First-principles data

monoclinic Sn4S2SeTe [Cm]
functional: MS0
calculated energy gap: 0.00 eV

monoclinic MgCdZnSeS2 [C2]
functional: hybrid DFT (HSE06)
calculated energy gap: 2.74 eV

orthorhombic InGaAl2P4 [Amm2]
functional: hybrid DFT (HSE06)
calculated energy gap: 2.16 eV

rhombohedral GeSiC3 [R-3m]
functional: DFT-LDA
calculated energy gap: 0.17 eV

cubic double perovskite Sr2AlTaO6
functional: hybrid DFT (HSE06)
calculated energy gap: 5.18 eV

trigonal Be2SrAs2 [P-3m1]
functional: HSE12
calculated energy gap: 1.36 eV

La2PtPdP2 [P-6m2]
functional: rMS-RPBEl
calculated energy gap: 0.00 eV

rhombohedral Li2HfCl6 [R-3], uniaxially strained by -3% along [11-20]
functional: HSE06+D3
calculated energy gap: 5.52 eV